Simulation summary

a single Ag atom adsorbed on Ir(111) at a biaxial strain of −3% was studied in r2SCAN+rVV10 (remark: not checked against measurements), where its hopping diffusion barrier in the easiest direction equals 0.095 eV.